Simulation summary

## gas-phase reaction [Mg(iBu)2]2 → 2 Mg(iBu)2
a collision-limit estimate on ωB97M(2)//PBE0-D3(BJ) results
remark: not checked against measurements
log10 of the upper limit to the high-pressure-limit rate constant (s⁻¹) at 200 °C: 8.8
log10 of the upper limit to the high-pressure-limit rate constant (s⁻¹) at 300 °C: 10.7
log10 of the upper limit to the high-pressure-limit rate constant (s⁻¹) at 400 °C: 12.0

## gas-phase reaction GeH2(NCMe) → GeH2 + MeCN, NCMe: acetonitrile
a collision-limit estimate on CCSD(T)//PBE0-D3(BJ) results
remark: not checked against measurements
log10 of the upper limit to the high-pressure-limit rate constant (s⁻¹) at 200 °C: 9.3
log10 of the upper limit to the high-pressure-limit rate constant (s⁻¹) at 300 °C: 10.5
log10 of the upper limit to the high-pressure-limit rate constant (s⁻¹) at 400 °C: 11.3

## gas-phase reaction WCl5(AsH3) → WCl5 + AsH3
a collision-limit estimate on ωB97M(2)//PBE0-D3(BJ) results
remark: not checked against measurements; spin-orbit coupling is treated only roughly
log10 of the upper limit to the high-pressure-limit rate constant (s⁻¹) at 200 °C: 10.9
log10 of the upper limit to the high-pressure-limit rate constant (s⁻¹) at 300 °C: 11.9
log10 of the upper limit to the high-pressure-limit rate constant (s⁻¹) at 400 °C: 12.6

## the gas-phase reaction InCl2(SMe) → InCl2 + SMe
a collision-limit estimate on r2SCAN-D4//PBE0-D3(BJ) results
remark: not checked against measurements
log10 of the upper limit to the high-pressure-limit rate constant (s⁻¹) at 200 °C: -10.1
log10 of the upper limit to the high-pressure-limit rate constant (s⁻¹) at 300 °C: -5.1
log10 of the upper limit to the high-pressure-limit rate constant (s⁻¹) at 400 °C: -1.6

## the gas-phase reaction TiCl4(NH3) → TiCl4 + NH3
a collision-limit estimate on ωB97M(2)//PBE0-D3(BJ) results
remark: not checked against measurements
log10 of the upper limit to the high-pressure-limit rate constant (s⁻¹) at 200 °C: 10.1
log10 of the upper limit to the high-pressure-limit rate constant (s⁻¹) at 300 °C: 11.3
log10 of the upper limit to the high-pressure-limit rate constant (s⁻¹) at 400 °C: 12.1

## gas-phase reaction SeMe(NEt2) → SeMe + NEt2
a collision-limit estimate on r2SCAN-D4//PBE0-D3(BJ) results
remark: not checked against measurements
log10 of the upper limit to the high-pressure-limit rate constant (s⁻¹) at 200 °C: -0.2
log10 of the upper limit to the high-pressure-limit rate constant (s⁻¹) at 300 °C: 3.1
log10 of the upper limit to the high-pressure-limit rate constant (s⁻¹) at 400 °C: 5.5

## gas-phase reaction PtI3 → PtI2 + I
a collision-limit estimate on ωB97M-V//PBE0-D3(BJ) results
remark: not checked against measurements; unsure, as CCSD(T) disagrees; spin-orbit coupling is treated only roughly
log10 of the upper limit to the high-pressure-limit rate constant (s⁻¹) at 200 °C: 2.6
log10 of the upper limit to the high-pressure-limit rate constant (s⁻¹) at 300 °C: 4.7
log10 of the upper limit to the high-pressure-limit rate constant (s⁻¹) at 400 °C: 6.2

## the gas-phase reaction Mo(iPrCp)2H2 → Mo(iPrCp)H2 + iPrCp
a collision-limit estimate on ωB97M(2)//PBE0-D3(BJ) results
remark: not checked against measurements; far from the other functionals; a ground state's spin is unsure
log10 of the upper limit to the high-pressure-limit rate constant (s⁻¹) at 200 °C: -36.5
log10 of the upper limit to the high-pressure-limit rate constant (s⁻¹) at 300 °C: -25.9
log10 of the upper limit to the high-pressure-limit rate constant (s⁻¹) at 400 °C: -18.5

## gas-phase reaction TaO(OH)3 → TaO(OH)2 + OH
a collision-limit estimate on CCSD(T)//PBE0-D3(BJ) results
remark: not checked against measurements
log10 of the upper limit to the high-pressure-limit rate constant (s⁻¹) at 200 °C: -39.6
log10 of the upper limit to the high-pressure-limit rate constant (s⁻¹) at 300 °C: -29.5
log10 of the upper limit to the high-pressure-limit rate constant (s⁻¹) at 400 °C: -22.4

## the gas-phase reaction GeF4(NH2Me) → GeF4 + MeNH2
a collision-limit estimate on PBE0-D3(BJ) results
remark: not checked against measurements
log10 of the upper limit to the high-pressure-limit rate constant (s⁻¹) at 200 °C: 8.4
log10 of the upper limit to the high-pressure-limit rate constant (s⁻¹) at 300 °C: 10.0
log10 of the upper limit to the high-pressure-limit rate constant (s⁻¹) at 400 °C: 11.1

## gas-phase reaction AsMe2(NiPr2) → AsMe2 + NiPr2
a collision-limit estimate on ωB97M(2)//PBE0-D3(BJ) results
remark: not checked against measurements
log10 of the upper limit to the high-pressure-limit rate constant (s⁻¹) at 200 °C: -6.3
log10 of the upper limit to the high-pressure-limit rate constant (s⁻¹) at 300 °C: -1.7
log10 of the upper limit to the high-pressure-limit rate constant (s⁻¹) at 400 °C: 1.5

## gas-phase reaction PH2(tBu) → PH2 + tBu
a collision-limit estimate on ωB97M-V//PBE0-D3(BJ) results
remark: not checked against measurements
log10 of the upper limit to the high-pressure-limit rate constant (s⁻¹) at 200 °C: -11.2
log10 of the upper limit to the high-pressure-limit rate constant (s⁻¹) at 300 °C: -5.9
log10 of the upper limit to the high-pressure-limit rate constant (s⁻¹) at 400 °C: -2.2

## gas-phase reaction In(iPr)Cl2 → InCl2 + iPr
a collision-limit estimate on ωB97M-V//PBE0-D3(BJ) results
remark: not checked against measurements
log10 of the upper limit to the high-pressure-limit rate constant (s⁻¹) at 200 °C: -5.8
log10 of the upper limit to the high-pressure-limit rate constant (s⁻¹) at 300 °C: -1.4
log10 of the upper limit to the high-pressure-limit rate constant (s⁻¹) at 400 °C: 1.7

## gas-phase reaction SiCpH3 → SiH3 + Cp
a collision-limit estimate on ωB97M(2)//PBE0-D3(BJ) results
remark: not checked against measurements
log10 of the upper limit to the high-pressure-limit rate constant (s⁻¹) at 200 °C: -14.6
log10 of the upper limit to the high-pressure-limit rate constant (s⁻¹) at 300 °C: -8.8
log10 of the upper limit to the high-pressure-limit rate constant (s⁻¹) at 400 °C: -4.7

## gas-phase reaction SiMe3(vinyl) → SiMe3 + vinyl
a collision-limit estimate on CCSD(T)//PBE0-D3(BJ) results
remark: not checked against measurements
log10 of the upper limit to the high-pressure-limit rate constant (s⁻¹) at 200 °C: -27.0
log10 of the upper limit to the high-pressure-limit rate constant (s⁻¹) at 300 °C: -18.9
log10 of the upper limit to the high-pressure-limit rate constant (s⁻¹) at 400 °C: -13.3

## gas-phase reaction CuBr → Cu + Br
a collision-limit estimate on r2SCAN-D4//PBE0-D3(BJ) results
remark: not checked against measurements
log10 of the upper limit to the high-pressure-limit rate constant (s⁻¹) at 200 °C: -21.4
log10 of the upper limit to the high-pressure-limit rate constant (s⁻¹) at 300 °C: -15.2
log10 of the upper limit to the high-pressure-limit rate constant (s⁻¹) at 400 °C: -10.7

## gas-phase reaction SiH3(NHMe) → SiH3 + NHMe
a collision-limit estimate on r2SCAN-D4//PBE0-D3(BJ) results
remark: not checked against measurements
log10 of the upper limit to the high-pressure-limit rate constant (s⁻¹) at 200 °C: -22.1
log10 of the upper limit to the high-pressure-limit rate constant (s⁻¹) at 300 °C: -15.1
log10 of the upper limit to the high-pressure-limit rate constant (s⁻¹) at 400 °C: -10.2

## gas-phase reaction SiCl3(NEt2) → SiCl3 + NEt2
a collision-limit estimate on ωB97M(2)//PBE0-D3(BJ) results
remark: not checked against measurements
log10 of the upper limit to the high-pressure-limit rate constant (s⁻¹) at 200 °C: -26.0
log10 of the upper limit to the high-pressure-limit rate constant (s⁻¹) at 300 °C: -18.0
log10 of the upper limit to the high-pressure-limit rate constant (s⁻¹) at 400 °C: -12.4

## gas-phase reaction AlCl2(NHMe) → AlCl2 + NHMe
a collision-limit estimate on ωB97M-V//PBE0-D3(BJ) results
remark: not checked against measurements
log10 of the upper limit to the high-pressure-limit rate constant (s⁻¹) at 200 °C: -27.4
log10 of the upper limit to the high-pressure-limit rate constant (s⁻¹) at 300 °C: -19.3
log10 of the upper limit to the high-pressure-limit rate constant (s⁻¹) at 400 °C: -13.7

## gas-phase reaction Se(SiMe3)2 → Se(SiMe3) + SiMe3
a collision-limit estimate on PBE0-D3(BJ) results
remark: not checked against measurements
log10 of the upper limit to the high-pressure-limit rate constant (s⁻¹) at 200 °C: -17.7
log10 of the upper limit to the high-pressure-limit rate constant (s⁻¹) at 300 °C: -11.2
log10 of the upper limit to the high-pressure-limit rate constant (s⁻¹) at 400 °C: -6.6

## gas-phase reaction Cd(OH) → Cd + OH
a collision-limit estimate on ωB97M-V//PBE0-D3(BJ) results
remark: not checked against measurements
log10 of the upper limit to the high-pressure-limit rate constant (s⁻¹) at 200 °C: -1.0
log10 of the upper limit to the high-pressure-limit rate constant (s⁻¹) at 300 °C: 1.7
log10 of the upper limit to the high-pressure-limit rate constant (s⁻¹) at 400 °C: 3.6

## gas-phase reaction SnMe3(NEt2) → SnMe2(NEt2) + Me
a collision-limit estimate on PBE0-D3(BJ) results
remark: not checked against measurements
log10 of the upper limit to the high-pressure-limit rate constant (s⁻¹) at 200 °C: -11.0
log10 of the upper limit to the high-pressure-limit rate constant (s⁻¹) at 300 °C: -5.9
log10 of the upper limit to the high-pressure-limit rate constant (s⁻¹) at 400 °C: -2.3

## gas-phase reaction GeCl3(SMe) → GeCl3 + SMe
a collision-limit estimate on r2SCAN-D4//PBE0-D3(BJ) results
remark: not checked against measurements
log10 of the upper limit to the high-pressure-limit rate constant (s⁻¹) at 200 °C: -12.0
log10 of the upper limit to the high-pressure-limit rate constant (s⁻¹) at 300 °C: -6.7
log10 of the upper limit to the high-pressure-limit rate constant (s⁻¹) at 400 °C: -2.9

## gas-phase reaction B(NMe2)2(OH) → B(NMe2)2 + OH
a collision-limit estimate on CCSD(T)//PBE0-D3(BJ) results
remark: not checked against measurements
log10 of the upper limit to the high-pressure-limit rate constant (s⁻¹) at 200 °C: -46.2
log10 of the upper limit to the high-pressure-limit rate constant (s⁻¹) at 300 °C: -34.9
log10 of the upper limit to the high-pressure-limit rate constant (s⁻¹) at 400 °C: -27.0

## gas-phase reaction WO2(OEt)2 → WO2(OEt) + OEt
a collision-limit estimate on ωB97M-V//PBE0-D3(BJ) results
remark: not checked against measurements
log10 of the upper limit to the high-pressure-limit rate constant (s⁻¹) at 200 °C: -28.1
log10 of the upper limit to the high-pressure-limit rate constant (s⁻¹) at 300 °C: -19.6
log10 of the upper limit to the high-pressure-limit rate constant (s⁻¹) at 400 °C: -13.7

## gas-phase reaction SeH(NH2) → SeH + NH2
a collision-limit estimate on ωB97M-V//PBE0-D3(BJ) results
remark: not checked against measurements
log10 of the upper limit to the high-pressure-limit rate constant (s⁻¹) at 200 °C: -8.4
log10 of the upper limit to the high-pressure-limit rate constant (s⁻¹) at 300 °C: -3.9
log10 of the upper limit to the high-pressure-limit rate constant (s⁻¹) at 400 °C: -0.8

## gas-phase reaction [Li(NEtMe)]2 → 2 Li(NEtMe)
a collision-limit estimate on PBE0-D3(BJ) results
remark: not checked against measurements
log10 of the upper limit to the high-pressure-limit rate constant (s⁻¹) at 200 °C: -6.0
log10 of the upper limit to the high-pressure-limit rate constant (s⁻¹) at 300 °C: -1.6
log10 of the upper limit to the high-pressure-limit rate constant (s⁻¹) at 400 °C: 1.5

## the gas-phase reaction RuCpEt(CO)2 → RuCpEt(CO) + CO
a collision-limit estimate on PBE0-D3(BJ) results
remark: not checked against measurements
log10 of the upper limit to the high-pressure-limit rate constant (s⁻¹) at 200 °C: 0.2
log10 of the upper limit to the high-pressure-limit rate constant (s⁻¹) at 300 °C: 3.3
log10 of the upper limit to the high-pressure-limit rate constant (s⁻¹) at 400 °C: 5.4

## gas-phase reaction TiEt → Ti + Et
a collision-limit estimate on CCSD(T)//PBE0-D3(BJ) results
remark: not checked against measurements; a ground state's spin is unsure
log10 of the upper limit to the high-pressure-limit rate constant (s⁻¹) at 200 °C: -2.5
log10 of the upper limit to the high-pressure-limit rate constant (s⁻¹) at 300 °C: 0.9
log10 of the upper limit to the high-pressure-limit rate constant (s⁻¹) at 400 °C: 3.2

## gas-phase reaction Mg(iPr-fmd)2 → Mg(iPr-fmd) + iPr-fmd, iPr-fmd: N,N'-diisopropylformamidinato
a collision-limit estimate on PBE0-D3(BJ) results
remark: not checked against measurements
log10 of the upper limit to the high-pressure-limit rate constant (s⁻¹) at 200 °C: -26.0
log10 of the upper limit to the high-pressure-limit rate constant (s⁻¹) at 300 °C: -17.7
log10 of the upper limit to the high-pressure-limit rate constant (s⁻¹) at 400 °C: -11.9

## gas-phase reaction YCl3(CO) → YCl3 + CO
a collision-limit estimate on ωB97M(2)//PBE0-D3(BJ) results
remark: not checked against measurements
log10 of the upper limit to the high-pressure-limit rate constant (s⁻¹) at 200 °C: 10.0
log10 of the upper limit to the high-pressure-limit rate constant (s⁻¹) at 300 °C: 11.2
log10 of the upper limit to the high-pressure-limit rate constant (s⁻¹) at 400 °C: 12.0

## gas-phase reaction GeF2Cl2 → GeF2Cl + Cl
a collision-limit estimate on r2SCAN-D4//PBE0-D3(BJ) results
remark: not checked against measurements
log10 of the upper limit to the high-pressure-limit rate constant (s⁻¹) at 200 °C: -24.1
log10 of the upper limit to the high-pressure-limit rate constant (s⁻¹) at 300 °C: -16.9
log10 of the upper limit to the high-pressure-limit rate constant (s⁻¹) at 400 °C: -11.8